Computed values

crystal	symmetry	case	method	remark	result
TiCr3C2N2	C2/m, no. 12	-	HSE	-	average volume per atom 8.4 Å3/atom
La2MoO6	I41/acd	P substituting for O (4-fold site), 1 in 24	r²SCAN	-	c 32.49 Å; mean distance between the dopant and its 4 nearest neighbours 2.559 Å; lattice volume change on a per-atom basis 2.267 %
Rh3Pt	P63/mmc, no. 194	neutral vacant Rh site, 24-site supercell, μ_Pt at the Pt-rich limit	HSE	doubtful: it includes the strain energy of another functional's geometry	defect formation energy 0.99 eV
Mg2MnIr5B2	P4/mbm, no. 127	substitutional Ru impurity at the Ir site (4-fold site), on 1 of 20 sublattice sites	GGA-PBEsol	not the ground state	average DOS within approximately ±0.4 eV of the Fermi level 0.395 states/eV per atom; spin polarization ratio near the Fermi energy 31.88 %; total spin magnetic moment of the cell 10.87 μ_B; maximum local spin moment 2.753 μ_B
ordered Ga0.5Al0.5As	P3m1, no. 156	substitutional Pb impurity at the Ga site (site 1 of 3), on 1 of 12 sublattice sites	GGA-PBEsol	doubtful: the moment doesn't fit the electron count, so bands are partly filled on this k-mesh	total spin magnetic moment of the cell 0.504 μ_B; maximum local spin moment 0.041 μ_B
CaCo4P2	P42/mnm, no. 136	-	PBEsol+DMFT	-	largest long-lived d-shell local moment in the paramagnetic state 0.223 μ_B; largest instantaneous d-electron local moment 1.422 μ_B
V2Ni10AsP	I4/mmm, no. 139	-	HSE	-	theoretical bandgap energy 0.00 eV
Ge3ZnO4	Pm, no. 6	-	LDA	-	electron effective mass 0.63 m0